DFT results

| formula | space group | case | experimental value | functional | result |
|---|---|---|---|---|---|
| GeS2 | P3_121 | +0.75% biaxial strain parallel to (0001) | - | hybrid DFT (HSE06) | lowest optical phonon at the zone centre (negative if imaginary) 47.95 cm⁻¹ |
| BaCoNiP2 | I-4m2 | - | - | DFT (r2SCAN) | lowest optical phonon at the zone centre (negative if imaginary) 99.02 cm⁻¹ |
| Sr6S5Se | C2/m | +0.75% biaxial strain in the (001) plane | - | MACE-MPA-0 (machine-learned potential) | lowest optical phonon at the zone centre (negative if imaginary) 85.77 cm⁻¹ |
| Ti2MoC2Si | P-6m2 | - | - | PET-MAD-S 1.6 (machine-learned potential) | lowest optical phonon at the zone centre (negative if imaginary) 79.58 cm⁻¹ |
| r-BN | - | - | BN (phase not stated): thermal conductivity 60 W/(m K) (ceramic, 298 to 373 K) | r2SCAN+rVV10 | lowest optical phonon at the zone centre (negative if imaginary) 761.8 cm⁻¹; mean lattice thermal conductivity at 300 K 260.1 W/(m K); mean lattice thermal conductivity at 300 K with a single isotope of each element 324.0 W/(m K) |
| K2CdGeSe4 | I-42m | - | - | PET-OMat-S (machine-learned potential) | lowest optical phonon at the zone centre (negative if imaginary) 57.00 cm⁻¹ |
| Na2BaSiS4 | I-42m | - | - | DFT (PBEsol) | lowest optical phonon at the zone centre (negative if imaginary) 75.59 cm⁻¹; mean electronic relative permittivity 4.411; long-wavelength refractive index (mean over directions) 2.100; birefringence (extraordinary less ordinary index) 0.067 |
| In2PbGeTe2 | Cm | - | - | rVV10 | lowest optical phonon at the zone centre (negative if imaginary) 24.98 cm⁻¹ |